First-principles data

We ran hybrid DFT (HSE06) on FrCsPb2F6 (Fm-3m, No. 225) (remark: doubtful: it includes the strain energy of another functional's geometry) and found that its E_mix (ref. FrPbF3 and CsPbF3, both Pm-3m) is 0.120 meV/atom.